Simulation summary

hexagonal close-packed Y, at a pressure of 2 GPa by DFT-PBEsol => calculated VBM–CBM gap 0.00 eV; vs observed: Y (α, P63/mmc) at ambient pressure: band gap = 0 eV (a metal, no gap)